DFT results

Within r²SCAN, fluorite-type RhH$_{2}$ is found to have a shear modulus of elasticity of 38 GPa and a Young's modulus of 107 GPa.